Computed values

formula & space group & system & functional & remark & result \\
\hline
VSe2 (vanadium(IV) selenide) & #164 & - & LDA & doubtful & largest spin moment on one atom 0.000 μB \\
VBiCs2O4 & #5 & - & PBE+U & - & largest spin moment on one atom 1.708 μB \\
rhombohedral quadruple perovskite HgMn7O12 & - & - & PBE+U & - & largest spin moment on one atom 3.980 μB \\
ReAg2Cl6 & R-3 & -2.4% biaxial strain in the (0001) plane & HSE06@PBE & - & largest spin moment on one atom 2.124 μB \\
CrZr2Ag2F14 & #5 & - & PBE+U & - & largest spin moment on one atom 2.900 μB \\
AgRu & #187 & - & PBEsol & doubtful & largest spin moment on one atom 0.378 μB \\
Cu2CeSiGe & #107 & (100) in-plane biaxial strain of +1.6% & PBEsol & - & largest spin moment on one atom 0.358 μB; mean in-plane stress, positive in tension 3.585 GPa \\
CsTiCl3 (cesium trichlorotitanate(III)) & #194 & - & vdW-DF-cx & doubtful: the k-mesh, or the interpolation on it, may be too coarse & largest spin moment on one atom 0.982 μB \\